r²SCAN with HSE06 band edges gives Si on Al's site in ZnAlAsSe in R3m (in the growth that favours it most) (remark: further charges may be stable) an E_form (EF at midgap) of 0.48 eV.
HSE06 predicts that S on As's site in Ba2GeAs2 in P21/c (site 4e at 0.24 0.6 0.66) (remark: further charges may be stable) has a (+/−) charge transition level above the VBM of 0.70 eV and a (+/−) charge transition level below the CBM of 0.21 eV.